Relaxed structures from a DFT study of As on Si's site next to S on C's site in SiC (P63mc); 4H polytype, on the Si site with 4 C at 1.89 to 1.90 Å and the C site with 4 Si at 1.88 to 1.90 Å

They can include metastable forms, forms that only their symmetry keeps from distorting, and reference structures, such as a clean host or a free molecule. Many lattices were held, and may come from another functional. Learned potentials proposed many of the starting structures, and made any amorphous part.

A supercell with the defect (1 As, 79 C, 1 S and 79 Si atoms, charge +1), relaxed in r2SCAN:
160
Lattice="-6.1558 10.6622 0 7.6948 -2.6655 -10.0772 -12.3116 -5.3311 0" pbc="T T T"
Si -0.012 -5.323 -10.062
Si 1.531 -2.636 -10.068
Si 4.631 -2.631 -10.072
Si -6.183 -0.031 -10.073
Si -3.077 -0.013 -10.062
Si 0.022 -0.021 -10.068
Si -7.736 2.657 -10.073
Si 1.577 2.661 -10.067
Si 0.013 5.339 -10.057
Si 3.074 5.327 -10.075
Si -4.818 2.55 -9.98
Si -1.341 2.554 -9.977
Si -3.076 5.558 -9.979
C -6.157 -5.329 -8.198
C -3.076 -5.332 -8.198
C -7.701 -2.663 -8.204
C -4.616 -2.661 -8.198
C -1.531 -2.66 -8.204
C 1.54 -2.659 -8.182
C 4.617 -2.662 -8.189
C -9.237 -0.001 -8.188
C -6.167 -0.003 -8.19
C -3.076 0.001 -8.187
C 0.004 0 -8.181
C 3.075 0.003 -8.193
C -10.777 2.658 -8.204
C -7.704 2.659 -8.19
C 1.544 2.664 -8.181
C -6.155 5.335 -8.187
C 0.002 5.333 -8.179
C -4.639 2.654 -8.148
C -1.519 2.656 -8.145
C -3.077 5.354 -8.147
Si -4.619 -6.229 -7.579
Si -6.165 -3.547 -7.579
Si -3.068 -3.548 -7.579
Si -0.002 -3.548 -7.554
Si -7.702 -0.895 -7.556
Si -4.622 -0.884 -7.566
Si -1.537 -0.892 -7.554
Si 4.611 -0.884 -7.567
Si -9.245 1.774 -7.555
Si 3.084 1.776 -7.554
Si -7.695 4.437 -7.566
Si 0.001 7.115 -7.553
Si 1.542 -0.885 -7.548
Si -6.186 1.761 -7.525
Si -3.079 1.764 -7.541
Si 0.026 1.764 -7.52
Si 1.543 4.442 -7.548
Si -4.63 4.45 -7.542
Si -1.526 4.451 -7.538
Si -3.077 7.138 -7.522
C -7.712 -6.226 -5.689
C -9.237 -3.554 -5.66
C -6.184 -3.537 -5.702
C -3.051 -3.537 -5.704
C -10.774 -0.889 -5.657
C -7.7 -0.888 -5.66
C -4.62 -0.869 -5.689
C -1.539 -0.885 -5.66
C 1.535 -0.887 -5.658
C -12.316 1.776 -5.659
C -9.238 1.774 -5.66
C -3.078 1.781 -5.657
C -10.774 4.411 -5.703
C -7.682 4.433 -5.689
C -4.616 4.442 -5.658
C -1.539 4.444 -5.656
C -6.154 7.109 -5.661
C -6.164 1.774 -5.647
C 0.005 1.776 -5.643
C -3.08 7.114 -5.645
Si -6.159 -5.332 -5.101
Si -4.617 -2.662 -5.103
Si -9.233 5.331 -5.102
Si -10.768 -2.664 -5.03
Si -7.698 -2.664 -5.047
Si -1.537 -2.664 -5.047
Si -12.31 0.002 -5.035
Si -9.234 0.001 -5.037
Si -6.157 -0.004 -5.04
Si -3.081 -0.001 -5.044
Si -0.001 -0.002 -5.03
Si 3.078 -0.001 -5.043
Si -13.85 2.673 -5.039
Si -10.775 2.664 -5.047
Si -7.701 2.669 -5.04
Si -4.62 2.664 -5.035
Si -1.538 2.668 -5.032
Si -6.159 5.33 -5.044
Si -3.078 5.333 -5.034
Si -4.62 8 -5.032
As -10.775 6.219 -3.325
C -9.248 -5.334 -3.151
C -4.616 -2.53 -3.185
C -3.075 0.012 -3.152
C -12.432 5.262 -3.183
C -9.117 5.265 -3.184
C -6.144 5.329 -3.153
C -3.077 5.327 -3.15
C -10.771 -2.665 -3.145
C -7.69 -2.669 -3.143
C -12.309 0.002 -3.149
C -9.233 0 -3.147
C -6.158 0.006 -3.15
C -0.006 -0.003 -3.146
C -13.86 2.657 -3.149
C -10.773 2.673 -3.142
C -7.691 2.66 -3.15
C -4.617 2.665 -3.149
C -1.537 2.67 -3.149
C -7.701 7.992 -3.144
C -4.622 7.996 -3.147
Si -10.782 -4.444 -2.522
Si -7.726 -4.444 -2.515
Si -12.309 -1.774 -2.52
Si -9.234 -1.776 -2.518
Si -6.169 -1.754 -2.514
Si -3.063 -1.751 -2.516
Si -13.853 0.881 -2.524
Si -10.771 0.887 -2.519
Si -7.693 0.89 -2.526
Si -4.617 0.891 -2.521
Si -1.537 0.896 -2.523
Si -12.328 3.528 -2.513
Si -9.219 3.531 -2.513
Si -15.396 3.552 -2.521
Si -6.153 3.553 -2.522
Si -3.077 3.553 -2.52
Si -7.664 6.219 -2.514
Si -4.611 6.218 -2.524
Si -6.157 8.883 -2.517
S -10.772 6.219 -0.653
C -10.786 -4.442 -0.629
C -12.308 -1.773 -0.628
C -9.232 -1.777 -0.625
C -6.171 -1.753 -0.613
C -13.852 0.876 -0.63
C -10.77 0.89 -0.626
C -7.693 0.889 -0.63
C -4.616 0.891 -0.624
C -1.534 0.899 -0.629
C -12.327 3.524 -0.613
C -9.22 3.529 -0.612
C -15.396 3.551 -0.626
C -6.153 3.555 -0.624
C -3.078 3.552 -0.628
C -13.885 6.221 -0.613
C -7.661 6.223 -0.611
C -4.607 6.221 -0.63
C -9.214 8.912 -0.614
C -6.157 8.882 -0.625
Si -13.847 -2.658 -0.005
Si -10.776 -2.665 -0.004
Si -12.31 -0.001 -0.004
Si -9.231 0.002 -0.005
Si -0.006 -0.002 -0.006
Si -4.613 2.669 -0.001
Si -3.078 5.325 -0.007
